Q: What does transition-state theory on rev-vdW-DF2//r2SCAN+rVV10 give for the etch step *RuO + *F → RuOF(g) (the Ru is an adatom, and takes F from the terrace) on Ru(0001) with 4.0 F per nm² on its terrace (1.01 nm² cell) (remark: not checked against measurements; a higher saddle may lie on the way; a structure isn't fully relaxed; its electronic state is in doubt; the products lie above the transition state)?
A: The log10[k(25 °C)/s⁻¹] for crossing the barrier is 3.5, the log10[k(250 °C)/s⁻¹] for crossing the barrier is 7.6 and the log10[k(600 °C)/s⁻¹] for crossing the barrier is 9.8.

Q: What does transition-state theory on ωB97M-V//r2SCAN+rVV10 give for the reaction O-Hf(NEtMe)3* + H2O + H2O → O-Hf(NEtMe)2(OH)* + HNEtMe + H2O (co-reactant's ligand exchange; following O-H* + Hf(NEtMe)4 → O-Hf(NEtMe)3* + HNEtMe; the grafted Hf is bonded to one O and one OH of the surface) on hydroxylated (101) surface of α-cristobalite SiO₂, 4.9 OH nm⁻², all single silanols (1.63 nm² cell) (remark: r2SCAN+rVV10 missed its lab check on barriers; the products lie above the transition state)?
A: The log10 of the rate constant in s⁻¹ from the adsorbed state at 100 °C is 6.0, the log10 of the rate constant in s⁻¹ from the adsorbed state at 200 °C is 7.1, the log10 of the rate constant in s⁻¹ from the adsorbed state at 300 °C is 7.8 and the log10 of the rate constant in s⁻¹ from the adsorbed state at 400 °C is 8.3.

Q: What does transition-state theory on rev-vdW-DF2//r2SCAN+rVV10 give for the reaction Sn (adatom) + Al (top layer) → Sn (top layer) + Al (adatom) (an adatom's exchange into the top layer) on clean AlAs(110) (1.36 nm² cell) (remark: not checked against measurements; a structure isn't fully relaxed)?
A: The lg(k/s⁻¹) at 400 °C is 2.2, the lg(k/s⁻¹) at 550 °C is 4.1 and the lg(k/s⁻¹) at 700 °C is 5.5.

Q: What does transition-state theory on HSE06-D3(BJ)//r2SCAN+rVV10 give for the reaction O-H* + Si(nPr)Cl3 → O-Si(nPr)Cl2* + HCl (first ligand exchange) on hydroxylated monoclinic HfO₂(-111) with 2.3 terminal and 2.3 bridging OH/nm² (1.31 nm² cell) (remark: r2SCAN+rVV10 missed its lab check on barriers; a lower path may exist)?
A: The log₁₀ of the first-order rate constant for crossing the barrier from the start of the path, in s⁻¹, at 100 °C is 6.2, the log₁₀ of the first-order rate constant for crossing the barrier from the start of the path, in s⁻¹, at 200 °C is 7.5, the log₁₀ of the first-order rate constant for crossing the barrier from the start of the path, in s⁻¹, at 300 °C is 8.3 and the log₁₀ of the first-order rate constant for crossing the barrier from the start of the path, in s⁻¹, at 400 °C is 8.9.

Q: What does transition-state theory on r2SCAN+rVV10 give for the reaction SH* → S* + H* (decomposition of an adsorbed fragment; the group's H moves to a surface Si atom that is two bonds from its site, and its S atom bonds to a surface Si atom that is two bonds from its site) at the two atoms of one dimer (Si-SH and Si-H) on otherwise clean Si(001)-2×1 (2.36 nm² cell) (remark: this method missed its lab check on barriers; a spin crossing wasn't calculated)?
A: The log₁₀ of the first-order rate constant for crossing the barrier from the start of the path, in s⁻¹, at 400 °C is 7.6, the log₁₀ of the first-order rate constant for crossing the barrier from the start of the path, in s⁻¹, at 600 °C is 8.7, the log₁₀ of the first-order rate constant for crossing the barrier from the start of the path, in s⁻¹, at 800 °C is 9.4 and the log₁₀ of the first-order rate constant for crossing the barrier from the start of the path, in s⁻¹, at 1000 °C is 9.9.

Q: What does transition-state theory on r2SCAN+rVV10 give for the reaction SiH2Cl* → SiH2* + Cl* (decomposition of an adsorbed fragment; the group's Cl moves to a surface Si atom that is three or more bonds from its site, and its Si atom bonds to a surface Si atom that is two bonds from its site) at the two atoms of one dimer (Si-SiH2Cl and Si-Cl) on otherwise clean Si(001)-2×1, with one P atom in the nearest like top site that isn't bonded to the site (2.36 nm² cell) (remark: this method missed its lab check on barriers; a state with two lone dangling bonds may have a lower, spin-polarized form)?
A: The log₁₀ of the first-order rate constant for crossing the barrier from the start of the path, in s⁻¹, at 400 °C is 7.6, the log₁₀ of the first-order rate constant for crossing the barrier from the start of the path, in s⁻¹, at 600 °C is 8.6, the log₁₀ of the first-order rate constant for crossing the barrier from the start of the path, in s⁻¹, at 800 °C is 9.2 and the log₁₀ of the first-order rate constant for crossing the barrier from the start of the path, in s⁻¹, at 1000 °C is 9.7.

Task: estimate the transition-state theory on rev-vdW-DF2//r2SCAN+rVV10 result for the reaction PH2* → PH* + H* (decomposition of an adsorbed fragment; the group's H moves to a surface As atom that is three or more bonds from its site, and its P atom bonds to a surface Ga atom that is two bonds from its site) at a threefold atom at the trench's edge and the dimer atom that it bears (Ga-PH2 and As-H) on otherwise clean GaAs(001)-β2(2×4) (2.55 nm² cell) (remark: r2SCAN+rVV10 missed its lab check on barriers).
Answer: lg(k/s⁻¹) at 400 °C 4.7, lg(k/s⁻¹) at 550 °C 5.9 and lg(k/s⁻¹) at 700 °C 6.8

Q: What does transition-state theory on rev-vdW-DF2//r2SCAN+rVV10 give for the reaction Br* + H* → HBr(g) (recombinative desorption) at two bonded surface atoms (Si-Br and C-H) on otherwise H-saturated 4H-SiC(11-20) (1.07 nm² cell) (remark: r2SCAN+rVV10 missed its lab check on barriers; the products lie above the transition state; the saddle may be that of another motion)?
A: The lg(k/s⁻¹) at 1100 °C is 2.4, the lg(k/s⁻¹) at 1350 °C is 4.4 and the lg(k/s⁻¹) at 1600 °C is 5.8.